First-principles data

Task: estimate the r²SCAN+rVV10 result for CoCp2 adsorbed on hydroxylated hexagonal La2O3(0001), with 10.0 OH per nm² (coverage 0.83 × 10¹⁴ cm⁻², molecular state) (remark: one of several forms of this termination; the surface is metastable, as it has a lower form).
Answer: length of the shortest adsorbate-to-surface C-La bond 3.49 Å, largest-magnitude change in Co-C bond length on adsorption (signed) -0.069 Å, largest Δr(C–C) upon adsorption 0.037 Å and largest-magnitude change in C-H bond length on adsorption (signed) 0.010 Å